| Formula | Space group | Theory | Density of states N(E) averaged over approximately E_F ± 0.2 eV [states/eV per atom] | Average Fermi velocity [10⁵ m/s] | Isotropically averaged Drude plasma energy [eV] | ab-plane unscreened plasma frequency [eV] | Unscreened plasma frequency along c [eV] | Orientation-averaged ρλ product [10⁻¹⁶ Ω m²] |
|---|---|---|---|---|---|---|---|---|
| dibarium nitride | R-3m, rhombohedral | r2SCAN | 0.515 | 3.151 | 2.118 | 2.564 | 0.557 | 38.15 |